Computed values

Compound	Case	Method	Remark	per-cell infrared absorption intensity for light polarized normal to the surface [km/mol]
hydroxylated (101) face of α-cristobalite SiO2 with 4.9 OH nm⁻² present as single silanols	band of the O-H stretch of weakly hydrogen-bonded OH bonded to Hf and Si (one mode per cell) at the reacting site after the step O-HfCl3* + tBuOH → O-HfCl2(OtBu)* + HCl (earlier: HfCl4 binds at O-H and loses Cl as HCl), A_cell = 1.6 nm²	PBEsol	not checked against measurements; the product may have lower forms	0.5